{"compound": "the aqueous cleavage of the Hf-N bond of Hf(NH2)3-NHHf(NH2)3 (a cluster model of a nitrogen-rich nitride of Hf) by H3PO4", "system": "3 further explicit waters, etchant at 1 mol/L, a path on which the metal first binds the new group", "method": "ωB97M-V/C-PCM//B3LYP-D4", "remark": "this method missed its lab check; the metal has fewer neighbors than in many solids, so may react far more easily than its film; the metal may hold too few waters; ωB97M-V's barriers on metals are below measured ones; forms with a further bridge, which can be much lower, were left out", "Gibbs free energy of activation ΔG‡ at 25 °C for the greatest climb from the reactants or any previously reached minimum (whether or not on the path) [kJ mol⁻¹]": 81.6, "log10 of the Eyring rate constant per bond (s⁻¹) at 25 °C and 1 M etchant": -1.5}
{"compound": "Ca-substituted InSb (F-43m, 3.12% Ca occupancy on the In site, 4.5×10²⁰ cm⁻³)", "system": "periodic array of neutral dopants, at the undoped r2SCAN+rVV10 lattice, site symmetry -43m", "method": "r2SCAN meta-GGA", "remark": "not checked against measurements", "average Ca nearest-neighbor distance [Å]": 2.984, "off-centre displacement of calcium [Å]": 0.00, "mean undoped-host bond length at the substitution site [Å]": 2.824}
{"compound": "bare θ-TaN(0001), ending in Ta", "system": "surface Ta atom (bonded to H and 3 N, and to C and Si of the adsorbate; 0.1 Å above the adsorbate-free surface's top heavy atom) beside reacted SiMe3(NMe2) (split into C4H12NSi (on Ta), CH2 (on Ta) and H (on Ta)), coverage 1.12 per nm²", "method": "RPBE ΔSCF on r²SCAN+rVV10 geometries", "remark": "its lab check passed, but had no case like this; the surface is metastable, as it has a lower form; its calibration, in a metal, may not carry over; other products may be lower", "Ta 4f7/2 core-level binding energy relative to E_F (calibrated against one experimental peak) [eV]": 22.64}
{"compound": "reaction CHCHCHCHCCH* + O* → CHCCHCHCCH* + OH* on the W(110) surface", "method": "RPBE//rev-vdW-DF2", "E_TS − E_IS, with the reactants adsorbed separately as the initial state [eV]": 1.74}
{"compound": "an extra Pd atom in amorphous WSi2", "system": "relaxed from the largest voids, mean over sites", "method": "RPBE on r²SCAN geometries", "remark": "the same calculation in r2SCAN missed its lab check; a learned potential made the glass; other atoms move most in some hops; single hops understate the barrier to diffusion", "activation energy of the lowest-barrier elementary jump [eV]": 0.83, "solution energy at the saddle point of the lowest-barrier hop, relative to bulk Pd [eV]": -0.15}
{"compound": "monoclinic HfO2", "space_group": "P21/c, #14", "system": "lead-on-hafnium substitution (Pb_Hf), charge -1, spin 1/2, about C1 symmetry, nucleus: O with 2 Hf at 2.02 to 2.04 Å and 1 Pb at 2.29 Å, 2.29 Å from the atom with the most spin", "method": "HSE06 hybrid DFT", "remark": "this charge is never the stable one", "p contribution to the site's PAW-sphere spin magnetisation [electrons]": 0.050}
{"compound": "anatase O2Ti", "system": "germanium-on-titanium substitution (Ge_Ti), net spin 1 μB at charge +1 and 0 μB at charge 0", "method": "HISS", "remark": "the host also self-traps holes; such values missed their lab check", "vertical absorption energy for exciting a valence band electron to the defect at charge +1 [eV]": 2.88}
{"compound": "reaction Ru(tmm)(CO)3(g) + 13/3 O2(g) → Ru(s) + 4 CO2(g) + 3 CO(g) + 7/3 H2(g) + 2/3 H2O(g)", "system": "tmm: trimethylenemethane", "method": "rev-vdW-DF2", "remark": "this method missed its lab check, putting depositions too far uphill", "ΔE_el for the reaction [eV]": -15.10, "reaction free energy ΔG(T = 200 °C, p_i = 1 bar for each gas) [eV]": -18.41, "reaction free energy ΔG(T = 300 °C, p_i = 1 bar for each gas) [eV]": -19.01, "reaction free energy ΔG(T = 400 °C, p_i = 1 bar for each gas) [eV]": -19.60}
{"compound": "Al3Os2", "space_group": "I4/mmm, #139", "system": "unsupported (101) film with a thickness of 0.36 nm, made, 6 atomic layers, both faces Al-terminated and cut 0.59 Å above the next Al layer", "method": "PBEsol + non-self-consistent spin-orbit coupling on rescaled r²SCAN geometries", "DOS at E_F [states/(eV atom)]": 0.531}
{"compound": "gaseous MoO2S", "system": "name: dioxosulfidomolybdenum", "method": "G0W0@ωB97X-D3(BJ)//ωB97X-D3(BJ)", "remark": "not checked against measurements", "negative of the energy of occupied level 7 relative to vacuum, counted from the highest, degenerate levels grouped [eV]": 14.1, "negative of the energy of occupied level 8 relative to vacuum, counted from the highest, degenerate levels grouped [eV]": 14.5, "negative of the energy of occupied level 9 relative to vacuum, counted from the highest, degenerate levels grouped [eV]": 14.7, "negative of the energy of occupied level 10 relative to vacuum, counted from the highest, degenerate levels grouped [eV]": 20.9, "negative of the energy of occupied level 11 relative to vacuum, counted from the highest, degenerate levels grouped [eV]": 28.4}
{"compound": "gaseous AlMe2(PH3)", "system": "name: dimethyl(phosphine)aluminium", "method": "B2GP-PLYP-D3(BJ)//ωB97X-D3(BJ)", "remark": "not checked against measurements", "EA_ad (anion is a loosely bound fragment complex) [eV]": 0.51, "vertical detachment energy (VDE) of the anion as a loosely bound fragment complex [eV]": 1.16}
{"compound": "carbon in place of oxygen plus added hydrogen close to where amorphous Al2O3 meets the (001) surface of bixbyite-phase In2O3", "system": "0.4 Å into the amorphous Al2O3 from interface 1", "method": "HSE06 hybrid DFT", "remark": "one site in one model; shallow levels aren't counted; the passivant doesn't stay bonded at the defect; a nearby site is lower; a lower state of another sort isn't counted; includes a wider rearrangement of the stack; its depth differs with its charge", "q_stable (E_F = E_VBM of bixbyite In2O3) [e]": 7, "net charge of the most stable defect state when E_F coincides with E_C of bixbyite In2O3 [e]": 5}
{"compound": "uncoated RuO2(110) substrate", "system": "ordered monolayer of the sulfonic acid C12H26O3S (R-SO3H → RSO3* + H*, R = dodecyl, H* on a surface anion), 2.55 molecules per nm², 1 per cell", "method": "BEEF-vdW on rev-vdW-DF2 geometries", "remark": "this kind of calculation missed its lab check; r2SCAN+rVV10's magnetism here may be an artefact; such changes were mostly too negative; without spin, though the layer may be magnetic", "change in work function after coating (Δφ) [eV]": -0.98}
{"compound": "RuSi", "space_group": "Pm-3m, #221", "system": "vacancy-assisted potassium migration, on Si's site, paired with a vacancy of Si", "method": "PBEsol on r²SCAN geometries", "remark": "not checked against measurements; may not be converged with the cell's size", "binding energy of the solute–vacancy pair (positive values mean binding) [eV]": -0.45}
{"compound": "a shorted capacitor of tetragonal (P4mm) BaTiO3 (001) between Cr(001) electrodes", "system": "16 cation planes thick, ending in TiO2 below and BaO above, bcc Cr strained to fit the film, abrupt single-domain model, polarized away from the top interface, reached by spontaneous reversal from the opposite polarity, at the interface that the polarization points away from", "method": "r²SCAN+rVV10", "remark": "not checked against measurements", "out-of-plane separation Δz between the film's outermost cations and the electrode's terminating plane [Å]": 2.56, "vertical buckling in the electrode's terminating layer at the interface [Å]": 0.40, "electrode Bader charge (half nearest the interface) [e/nm²]": 2.02, "average Bader charge of the film's outermost O atoms [e]": -1.25, "signed distance from the film's outermost cation plane to its outermost oxygen atom (outward positive) [Å]": 0.61}
{"compound": "amorphous gallium zinc oxide with an atomic Ga:Zn ratio of 2:1", "system": "O atom (bonded to 2 Ga and 1 Zn; 2.59 Å from the defect) at an O vacancy with one H 2.5 Å away (charge -1; as H on metal; the missing O was bonded to 2 Ga and 2 Zn; the metals nearest to the vacant site are Zn at 1.6 Å, Ga at 2.1 Å, Ga at 2.2 Å, Zn at 2.4 Å and Ga at 3.6 Å)", "method": "r2SCAN meta-GGA", "remark": "such values missed their lab check; a learned potential made the glass; metals trap two of the electrons", "C_Q (e²qQ/h) of ¹⁷O [MHz]": 5.11, "electric field gradient asymmetry parameter": 0.30}